DFT results

CuPt-type PdAg by rSCAN → electronic DOS in a window of about ±0.4 eV centered on the Fermi energy 0.770 states/eV per atom
Rh3AgGa2 [P4/mmm] by r2SCAN+SOC → electronic DOS in a window of about ±0.4 eV centered on the Fermi energy 0.450 states/eV per atom
ordered Si0.25Ge0.75S [Cm] by rVV10 → electronic DOS in a window of about ±0.4 eV centered on the Fermi energy 0.083 states/eV per atom, G_Hill 19.11 GPa, isotropic Young's modulus in the Voigt–Reuss–Hill (VRH) scheme 47.03 GPa, max. Γ phonon freq. (computed cell) 490.9 cm⁻¹, formation energy referenced to the Cmc21 phases of SiS and GeS 5.293 meV/atom, polycrystalline Poisson's ratio ν (Hill average) 0.231
BaMn2Pb2 [Fmmm] by HSE06 → electronic DOS in a window of about ±0.4 eV centered on the Fermi energy 0.362 states/eV per atom, electron spin polarization in an energy window around EF -20.36 %, maximum site-projected spin moment 4.571 μB
AgNi3AuSn [R3m] by r2SCAN+rVV10 → electronic DOS in a window of about ±0.4 eV centered on the Fermi energy 1.022 states/eV per atom
V3MoSe2Te6 [P3m1], on the lattice of W3MoSe2Te6 by r2SCAN+rVV10 → electronic DOS in a window of about ±0.4 eV centered on the Fermi energy 0.365 states/eV per atom, electron spin polarization in an energy window around EF 9.96 %, maximum site-projected spin moment 1.262 μB
Ge2TeSe3 [P-3m1] by HSE06 → electronic DOS in a window of about ±0.4 eV centered on the Fermi energy 0.459 states/eV per atom
Al2Zr2O7 [Fd-3m] by PBEsol → electronic DOS in a window of about ±0.4 eV centered on the Fermi energy 0.251 states/eV per atom
Mn4Rh4BiSb3 [P-43m] by TM → electronic DOS in a window of about ±0.4 eV centered on the Fermi energy 0.630 states/eV per atom, electron spin polarization in an energy window around EF 10.44 %, maximum site-projected spin moment 3.653 μB
Ti2NbNi [Cmmm] by BLYP → electronic DOS in a window of about ±0.4 eV centered on the Fermi energy 1.193 states/eV per atom
CSi3 [P2/m] by HSE06 → electronic DOS in a window of about ±0.4 eV centered on the Fermi energy 0.103 states/eV per atom, max. Γ phonon freq. (computed cell) 837.3 cm⁻¹
TaWGeSi3 [P4mm] by r2SCAN → electronic DOS in a window of about ±0.4 eV centered on the Fermi energy 0.219 states/eV per atom
TaIr3Al2 [P4/mmm] by r2SCAN → electronic DOS in a window of about ±0.4 eV centered on the Fermi energy 0.280 states/eV per atom
Zr4CuPd3Al4 [P2/m] by HSE06 → electronic DOS in a window of about ±0.4 eV centered on the Fermi energy 0.495 states/eV per atom, electron spin polarization in an energy window around EF 6.93 %, maximum site-projected spin moment 0.742 μB
Sn2PbC [I-42d] by r2SCAN → electronic DOS in a window of about ±0.4 eV centered on the Fermi energy 0.158 states/eV per atom, max. Γ phonon freq. (computed cell) 489.4 cm⁻¹
Ti5Mn3Ge4 [C2/m] by PBEsol → electronic DOS in a window of about ±0.4 eV centered on the Fermi energy 0.771 states/eV per atom, electron spin polarization in an energy window around EF 24.04 %, G_Hill 68.38 GPa, isotropic Young's modulus in the Voigt–Reuss–Hill (VRH) scheme 178.2 GPa, max. Γ phonon freq. (computed cell) 335.4 cm⁻¹, maximum site-projected spin moment 2.082 μB
CaMo2O5 [P21/m], +3% biaxial strain in the (100) plane by PBEsol (remark: doubtful: it relaxed to a cell whose proportions differ from the given one's by over 8%) → electronic DOS in a window of about ±0.4 eV centered on the Fermi energy 0.456 states/eV per atom, strain energy 15.37 meV/atom, average in-plane stress (σxx + σyy)/2 (tensile > 0) 6.077 GPa
TiSi2 [P2_1/m] by PBEsol → electronic DOS in a window of about ±0.4 eV centered on the Fermi energy 0.285 states/eV per atom, max. Γ phonon freq. (computed cell) 465.4 cm⁻¹
ZrMoCN [P31m] by TASK → electronic DOS in a window of about ±0.4 eV centered on the Fermi energy 0.419 states/eV per atom
TaVSi2SbP [P4mm] by BEEF-vdW → electronic DOS in a window of about ±0.4 eV centered on the Fermi energy 0.326 states/eV per atom, formation energy referenced to the P4mm phases of TaVSi2Sb2 and TaVSi2P2 99.08 meV/atom
V6Mo3ZnSn2 [Immm], on the lattice of V6Mo3Al2Zn by HSE03 → electronic DOS in a window of about ±0.4 eV centered on the Fermi energy 0.873 states/eV per atom
TaPd3 [Fmmm] by MS2 → electronic DOS in a window of about ±0.4 eV centered on the Fermi energy 0.386 states/eV per atom
Ba3CaIr2Ag2N2 [Fmmm] by rev-vdW-DF2 → electronic DOS in a window of about ±0.4 eV centered on the Fermi energy 0.394 states/eV per atom
ZrRu2N3 [P4/mmm] by LDA → electronic DOS in a window of about ±0.4 eV centered on the Fermi energy 0.969 states/eV per atom, electron spin polarization in an energy window around EF -0.15 %, maximum site-projected spin moment 0.335 μB